Compound & Symmetry & Method & Remark & Result \\
\hline
KC2N5H4O6 & No. 1 & SevenNet-l3i5+D3(BJ) (machine-learned potential) & doubtful: it relaxed to a cell whose proportions differ from the given one's by over 8% & lowest optical-branch frequency at the BZ center (negative for an imaginary mode) 57.06 cm⁻¹ \\
Pb2MgSSe2 & No. 156 & PET-OMat-S (machine-learned potential) & - & lowest optical-branch frequency at the BZ center (negative for an imaginary mode) 43.86 cm⁻¹ \\
V4Pd5 & I4/mmm & MEAM (force field) & - & lowest optical-branch frequency at the BZ center (negative for an imaginary mode) 127.5 cm⁻¹ \\
IrLi4O4 & No. 87 & MACE-MPA-0 (machine-learned potential) & not the ground state; doubtful: it relaxed to a cell whose proportions differ from the given one's by over 8% & lowest optical-branch frequency at the BZ center (negative for an imaginary mode) 162.0 cm⁻¹ \\
RbCl3 & No. 2 & GGA-PBEsol & - & lowest optical-branch frequency at the BZ center (negative for an imaginary mode) 23.10 cm⁻¹ \\
Sc2CuGa2 & C2/m & GGA-PBEsol & - & lowest optical-branch frequency at the BZ center (negative for an imaginary mode) 84.28 cm⁻¹ \\
Zn2Hg2SeTe3 & No. 156 & PET-OMAD-S (machine-learned potential) & - & lowest optical-branch frequency at the BZ center (negative for an imaginary mode) 17.81 cm⁻¹ \\
Bi2RhCa & No. 129 & GGA-PBEsol & - & lowest optical-branch frequency at the BZ center (negative for an imaginary mode) 37.24 cm⁻¹ \\
CoTiGe & No. 62 & PET-OMat-S (machine-learned potential) & - & lowest optical-branch frequency at the BZ center (negative for an imaginary mode) 90.33 cm⁻¹ \\
BiNiLa & No. 216 & PET-OMat-S (machine-learned potential) & - & lowest optical-branch frequency at the BZ center (negative for an imaginary mode) 114.9 cm⁻¹ \\
Ba2PtAl & R3m & WC & doubtful: it relaxed to a cell whose proportions differ from the given one's by over 8% & lowest optical-branch frequency at the BZ center (negative for an imaginary mode) 54.26 cm⁻¹ \\
Ni4Co4Mn & No. 139 & MEAM (force field) & - & lowest optical-branch frequency at the BZ center (negative for an imaginary mode) 179.1 cm⁻¹ \\
HfVSe4 & P21/m & rVV10 & - & lowest optical-branch frequency at the BZ center (negative for an imaginary mode) 45.45 cm⁻¹ \\
HgZn2Te3 & Imm2 & GGA-PBEsol & - & lowest optical-branch frequency at the BZ center (negative for an imaginary mode) 30.91 cm⁻¹ \\
Cu2AgNi & No. 139 & EAM (force field) & - & lowest optical-branch frequency at the BZ center (negative for an imaginary mode) 139.6 cm⁻¹ \\
Zn4Ag4Ba & No. 87 & PET-MAD-S 1.6 (machine-learned potential) & - & lowest optical-branch frequency at the BZ center (negative for an imaginary mode) 25.05 cm⁻¹ \\
SbSeO & No. 5 & r²SCAN+D3(BJ) & - & lowest optical-branch frequency at the BZ center (negative for an imaginary mode) 61.99 cm⁻¹ \\
Al3Fe8 & No. 166 & GGA-PBEsol & - & lowest optical-branch frequency at the BZ center (negative for an imaginary mode) 112.8 cm⁻¹ \\
CoSc2As & No. 38 & PET-OMat-S (machine-learned potential) & - & lowest optical-branch frequency at the BZ center (negative for an imaginary mode) 118.1 cm⁻¹ \\
SnGe3Se3Te & R3m & GGA-PBEsol & - & lowest optical-branch frequency at the BZ center (negative for an imaginary mode) 47.77 cm⁻¹ \\
Sn2Cu2Mg2Sr & No. 166 & PET-MAD-S 1.6 (machine-learned potential) & - & lowest optical-branch frequency at the BZ center (negative for an imaginary mode) 51.71 cm⁻¹ \\
ZnYMgCa & No. 99 & PET-OMAD-S (machine-learned potential) & - & lowest optical-branch frequency at the BZ center (negative for an imaginary mode) 112.4 cm⁻¹ \\
MgZnSe2 & Pna21 & PET-OMat-S (machine-learned potential) & - & lowest optical-branch frequency at the BZ center (negative for an imaginary mode) 52.90 cm⁻¹ \\
Pt2ZrS6 & No. 12 & rVV10 & - & lowest optical-branch frequency at the BZ center (negative for an imaginary mode) -50.74 cm⁻¹ \\
Mo3Ti4 & No. 166 & GGA-PBEsol & - & lowest optical-branch frequency at the BZ center (negative for an imaginary mode) 86.49 cm⁻¹ \\
Ti2Al3 & P4/m & PET-OMat-S (machine-learned potential) & - & lowest optical-branch frequency at the BZ center (negative for an imaginary mode) 188.2 cm⁻¹ \\
RhTa & No. 51 & PBEsol+SOC & - & lowest optical-branch frequency at the BZ center (negative for an imaginary mode) 46.76 cm⁻¹ \\
ThNa2As2 & No. 164 & GGA-PBEsol & - & lowest optical-branch frequency at the BZ center (negative for an imaginary mode) 108.6 cm⁻¹; mean electronic dielectric constant ε_∞ 10.66; n_∞ (orientational average) 3.266 \\
AuScBaSe3 & No. 11 & PET-MAD-S 1.6 (machine-learned potential) & - & lowest optical-branch frequency at the BZ center (negative for an imaginary mode) 27.95 cm⁻¹ \\
AlGa2AsSe3 & No. 8 & GGA-PBEsol & - & lowest optical-branch frequency at the BZ center (negative for an imaginary mode) 40.63 cm⁻¹ \\
Ni2ScP2 & No. 139 & GGA-PBEsol & - & lowest optical-branch frequency at the BZ center (negative for an imaginary mode) 151.1 cm⁻¹ \\
Al2CuNi2 & No. 156 & SevenNet-l3i5 (machine-learned potential) & - & lowest optical-branch frequency at the BZ center (negative for an imaginary mode) 69.91 cm⁻¹ \\